Calculated properties

LDA+SOC gives Rh3Ga [I4/mmm] a DOS near EF (about ±0.2 eV) of 0.820 states/eV per atom. LDA gives PtTaCl6 [C2/m] a DOS near EF (about ±0.2 eV) of 0.400 states/eV per atom. r2SCAN predicts that NbRu4Al3 [Cmmm] (biaxial ε∥ = +1.6%, (100) plane) has a DOS near EF (about ±0.2 eV) of 0.437 states/eV per atom, a total energy per atom referenced to zero strain of 9.619 meV/atom and a direction-averaged in-plane stress σip (positive for tension) of 6.788 GPa. r2SCAN gives Au3Mg [I4/mmm] a DOS near EF (about ±0.2 eV) of 0.279 states/eV per atom and an average band velocity magnitude at EF of 12.33 10⁵ m/s. MGGAC gives Zr2TiSe3Te3 [P3m1] (pressure: 3 GPa) a DOS near EF (about ±0.2 eV) of 0.217 states/eV per atom. LDA predicts that Ru2FeAl [Fm-3m] (-1.6% biaxial strain in the (110) plane) (remark: not the ground state) has a DOS near EF (about ±0.2 eV) of 0.783 states/eV per atom, an average band velocity magnitude at EF of 3.023 10⁵ m/s, an electron spin polarization in an energy window around EF of 35.96 %, a maximum site-projected spin moment of 2.420 μB, a MAE per atom (> 0 for easy axis) of -0.014 meV/atom and a uniaxial magnetocrystalline anisotropy constant Ku (positive for easy axis) of -0.178 MJ/m³. r²SCAN+SOC predicts that Nb5W4Co [P4/mmm] (biaxial ε∥ = +3%, (100) plane) (remark: not the ground state; doubtful) has a DOS near EF (about ±0.2 eV) of 0.720 states/eV per atom. PBEsol gives BaEu4Y4 [I4/mmm] a DOS near EF (about ±0.2 eV) of 1.647 states/eV per atom, an electron spin polarization in an energy window around EF of 14.51 %, a G_VRH of 14.34 GPa, a Young's modulus E in the Hill approximation of 36.03 GPa, a c11 of 49.11 GPa and a c12 of 3.46 GPa. PBEsol predicts that CoNi4Cu3 [P2/m] (biaxial ε∥ = -1%, (001) plane) has a DOS near EF (about ±0.2 eV) of 1.119 states/eV per atom, an electron spin polarization in an energy window around EF of -58.67 %, a maximum site-projected spin moment of 1.725 μB, a total energy per atom referenced to zero strain of 2.920 meV/atom and a direction-averaged in-plane stress σip (positive for tension) of -4.396 GPa. r2SCAN gives TiRuPt2Si5 [P3m1] (+1.5% [0001] uniaxial strain, lateral dimensions fixed) a DOS near EF (about ±0.2 eV) of 0.335 states/eV per atom, a total energy per atom referenced to zero strain of 2.868 meV/atom and a σ_uniaxial (tensile > 0) of 3.975 GPa. r2SCAN predicts that WAs [P6_3/mmc] has a DOS near EF (about ±0.2 eV) of 0.695 states/eV per atom. LDA predicts that ZrIrAl [P-62m] has a DOS near EF (about ±0.2 eV) of 0.588 states/eV per atom. HSE06 predicts that FeCo4Ni [P6/mmm] has a DOS near EF (about ±0.2 eV) of 0.446 states/eV per atom, an electron spin polarization in an energy window around EF of -55.57 % and a maximum site-projected spin moment of 3.236 μB. r2SCAN gives NdNi4Si [Cmmm] a DOS near EF (about ±0.2 eV) of 0.587 states/eV per atom, an electron spin polarization in an energy window around EF of 6.83 % and a maximum site-projected spin moment of 2.755 μB. LDA gives AlSiSb [P-3m1] a DOS near EF (about ±0.2 eV) of 0.046 states/eV per atom. PBEsol predicts that VCr2Mn3 [P4/mmm] has a DOS near EF (about ±0.2 eV) of 1.339 states/eV per atom.